Simulation summary

At the r2SCAN level, an O atom (bonded to 3 Ga; 3.51 Å from the defect) at interstitial H (charge +1; as a hydroxyl; nearest metals Ga at 2.5 Å, Ga at 2.6 Å, Ga at 2.9 Å, Ga at 3.0 Å and Ga at 3.3 Å) in amorphous Ga2O3 (a-Ga2O3) (remark: not checked against measurements; a learned potential made the glass; without the cell's charged background, about 0.2 eV higher per unit of positive charge; with the core hole its sign may differ) shows an O 1s binding energy shift in the initial-state approximation, relative to the O mean in the pristine film of -0.36 eV and an O 1s BE shift (initial state only, same atom, defective minus pristine) of 0.20 eV.
According to HSE06 on r2SCAN geometries, a Ga atom (bonded to 5 O at 1.82 to 2.15 Å) in a-InGaZnO4 model prepared by cooling at 270 K/ps (pristine structure from quench run 6) (remark: such values missed their lab check; a learned potential made the glass) has a ⁷¹Ga quadrupole coupling C_Q (eQV_zz/h) of -18.1 MHz.
According to r2SCAN + spin-orbit coupling, Ba2Pd (space group Pnma) (r2SCAN structure, axes b < a < c) has a G/A (ballistic) across (111) of 0.238 ×10¹⁵ S/m².
According to HSE06, the (V_O + Ge_Si) complex in low quartz (silicon(IV) oxide) (charge +1, spin 1/2, about C1 symmetry, nucleus: O with 1 Si at 1.61 Å and 1 Ge at 1.75 Å, 1.75 Å from the atom with the most spin, the 2nd highest in isotropic coupling's size of 3 such) (remark: this charge is never the stable one) has an a_iso(¹⁷O) of -82.9 MHz, an anisotropic part b of the ¹⁷O hyperfine interaction (A∥ = a_iso + 2b) of -11.8 MHz, a ¹⁷O C_Q of -6.63 MHz, a quadrupole asymmetry parameter of 0.21, a local spin population from Voronoi analysis of 0.071 electrons and a s-orbital spin population in the atom's PAW sphere of 0.010 electrons.
At the PBE0-D3(BJ)/SMD//B3LYP-D4 level, aqueous-phase scission of the zirconium–oxygen bond in Zr(OH)2F-OZr(OH)3 (a molecular model for ZrO2) by HCl (reactants plus 3 explicit H2O, preformed etchant complex conc. 1 M, incoming group attaches to the metal first) (remark: this method missed its lab check; the change with temperature is unreliable; the metal has fewer neighbors than in many solids, so may react far more easily than its film; the metal may hold too few waters; ωB97M-V's barriers on metals are below measured ones; forms with a further bridge, which can be much lower, were left out) shows a lg(k/s⁻¹) per bond from Eyring theory at 80 °C and c(preassociated etchant) = 1 mol/L of 5.9.
At the r2SCAN + Kubo-Greenwood on PBEsol geometries level, randomly placed Rh vacancies in rhodium monosilicide (space group Pnma, orthorhombic) (24% of Rh sites, equivalent to 12.0 per 100 total lattice sites, no thermal vibrations, isotropic average) (remark: not checked against measurements; the true value may be far higher, owing to localization; the host has few or slow carriers, so it may be off severalfold) shows a residual electrical resistivity of 357 μΩ-cm and a residual electrical resistivity normalized by defect concentration of 30 μΩ cm per % of sites.
At the PBEsol level, the band of the rock of CH3 bonded to Si (the highest in wavenumber of 3 such; 3 modes per cell) at the reacting site after the step O-H* + SiMe3(NMe2) → O-SiMe3* + HNMe2 on hydroxylated monoclinic HfO2(001) slab carrying 7.6 bridging OH groups per square nanometer (1.1 nm² surface cell) (remark: not checked against measurements; the product may have lower forms; rough, from few k-points) shows a per-cell infrared absorption intensity summed over x and y in the surface plane of 330 km/mol.
According to LAK on r2SCAN geometries, an In atom (bonded to 6 O; to 5 O without the defect; 3.40 Å from the defect) at an O vacancy (charge +2; the missing O was bonded to 3 In and 1 Zn; nearest metals In at 2.3 Å, In at 2.7 Å, Zn at 2.7 Å, In at 2.8 Å and In at 3.4 Å) in amorphous multicomponent oxide with In, Ga and Zn cations in a mole ratio of 5:1:3 (remark: such values missed their lab check, which had only other elements; a learned potential made the glass; includes a lasting rearrangement of the glass) has a ¹¹⁵In nuclear quadrupole coupling constant (C_Q) of -323 MHz.
At the r2SCAN+rVV10 level, a Cl atom (bonded to Al, and to Ru of the surface) of intact adsorbed AlMe2Cl on O-precovered Ru(0001) (0.25 ML, hcp sites, 2×2) (adsorbate coverage of 0.99 per nm²) shows a Cl-Al bond distance of 2.34 Å, a length of the Cl-Ru bond to the substrate of 2.45 Å and a perpendicular height above the outermost heavy atom of the adsorbate-free substrate of 1.3 Å.
At the HSE06 on r2SCAN geometries level, an O atom (bonded to 1 Ga and 3 Zn; 2.81 Å from the defect) at an O vacancy holding one H (charge +1; as H on metal; the missing O was bonded to 1 Ga and 3 Zn; nearest metals Zn at 1.5 Å, Zn at 2.1 Å, Zn at 2.1 Å, Ga at 2.4 Å and Zn at 3.4 Å) in non-crystalline Ga-Zn oxide of metal composition Ga:Zn = 1:5 (remark: such values missed their lab check; a learned potential made the glass) shows a ¹⁷O C_Q of -3.70 MHz.
At the PBEsol in Quantum ESPRESSO on r2SCAN+rVV10 geometries level, a free-standing brookite TiO2 nanosheet with (001) faces and 6 cation layers (Miller indices referred to a 9.2 × 5.4 × 5.1 Å cell, under +2% biaxial strain, clean surfaces) (remark: not checked against measurements) shows a surface formation energy (mean of both faces, relative to the equally strained crystal) of 0.96 J m-2.
According to transition-state theory with Eckart tunneling on r2SCAN-D4//ωB97X-D3(BJ), the gas-phase reaction Hf(N(CH3)2)3Cp + HOSiH2OSiH2OH → Hf(OSiH2OSiH2OH)(N(CH3)2)3 + CpH (second reactant: a molecular model of a pair of neighbouring silanols; surface modeled: silica) (remark: not checked against measurements; a proton relay through the neighboring OH wasn't searched, and can be far lower; another of the model's groups binds in the highest saddle, which may lie too low) has a decadic logarithm of the reaction rate constant in cm³ per molecule per second at 100 °C in the high-pressure limit of -17.8, a decadic logarithm of the reaction rate constant in cm³ per molecule per second at 200 °C in the high-pressure limit of -17.7, a decadic logarithm of the reaction rate constant in cm³ per molecule per second at 300 °C in the high-pressure limit of -17.6 and a decadic logarithm of the reaction rate constant in cm³ per molecule per second at 400 °C in the high-pressure limit of -17.5.
At the B2GP-PLYP-D3(BJ)//ωB97X-D3(BJ) level, the gas-phase ion-pair formation e⁻ + SiMe3(OCH2CF3) → SiMe2(OCH2CF3)⁺ (rearranged) + CH3⁻ + e⁻ (remark: not checked against measurements) shows a thermochemical threshold at 0 K of 9.91 eV.
According to r2SCAN, interstitial O in amorphous Ga-Zn oxide (Ga:Zn = 2:1) (charge -1, with O bonded to Ga at 1.94 Å, Zn at 2.03 Å, Ga at 2.06 Å, Zn at 2.12 Å) (remark: a learned potential made the glass) has a Bader charge of that O of -1.17 e.
At the PBEsol level, Sn on W's site at the 1/2⟨111⟩ screw dislocation in wolfram (space group Im-3m, cubic) (b = 1/2⟨111⟩, ξ ∥ ⟨111⟩, defect repeated periodically every 8.2 Å along the line) (remark: the same calculation in r2SCAN missed its lab check) shows a dislocation binding energy E_b (E_b > 0 means attraction) of 0.80 eV.
According to harmonic transition-state theory on optB88-vdW//rev-vdW-DF2, the reaction Rh(acac)(CO)2* → Rh(CO)2* + acac* on Rh(111) precovered with 10.2 O per nm² (1.57 nm² cell, acac: acetylacetonate) (remark: the same calculation in rev-vdW-DF2 missed its lab check on clean surfaces' barriers; a lower path may have been missed; may be too fast, as any rise to the separated fragments isn't counted) has a log10 k_fwd (s⁻¹) at 200 °C of 4.5, a log10 k_fwd (s⁻¹) at 300 °C of 6.0 and a log10 k_fwd (s⁻¹) at 400 °C of 7.1.